Simulation summary

formula; symmetry; functional; bulk modulus [GPa]
Mg2Cd2SeTe3; R3m; DFT (PBE); 37
tetragonal MgGaCH; P4/mmm, no. 123; DFT (PBEsol); 113